We ran the learned potential PET-MAD, at its own relaxed structure and not DFT's on Ba2Nb3As3 [P-6m2] and found that its volume in a learned potential, at its own relaxed structure is 25.68 Å³ per atom, its formation energy in a learned potential, at its own relaxed structures is -0.853 eV per atom and its energy above rivals in a learned potential, at its own relaxed structures is 105 meV per atom.
When SrLa2Ge2Br3 [C2/m] is calculated with the learned potential PET-MAD, at its own relaxed structure and not DFT's, the volume in a learned potential, at its own relaxed structure is 31.01 Å³ per atom, the formation energy in a learned potential, at its own relaxed structures is -1.681 eV per atom and the energy above rivals in a learned potential, at its own relaxed structures is 58 meV per atom.
We ran the learned potential PET-MAD, at its own relaxed structure and not DFT's on CsPd3Bi3 [P63/m] and found that its volume in a learned potential, at its own relaxed structure is 31.19 Å³ per atom, its formation energy in a learned potential, at its own relaxed structures is -0.338 eV per atom and its energy above rivals in a learned potential, at its own relaxed structures is 42 meV per atom.
When NaLaGeTe4 [P21] is calculated with the learned potential PET-MAD, at its own relaxed structure and not DFT's, the volume in a learned potential, at its own relaxed structure is 35.72 Å³ per atom, the formation energy in a learned potential, at its own relaxed structures is -0.959 eV per atom and the energy above rivals in a learned potential, at its own relaxed structures is 63 meV per atom.